Computed values

Q: What does PBEsol give for a sheet of Cr3CoS4Br4 (remark: doubtful: it includes the strain energy of another functional's geometry)?
A: The mixing energy relative to isostructural CrSBr and CoSBr sheets is 28.55 meV per atom.